Within r²SCAN, K2SiS3 [C2/m] is found to have a mean electron effective mass of 0.84 electron masses.